[DFT (r2SCAN)] La2IrZn5 (#63): width of the photon-energy range with hyperbolic dispersion = 0.00 eV, average imaginary part of the interband relative permittivity (800–2500 nm) = 58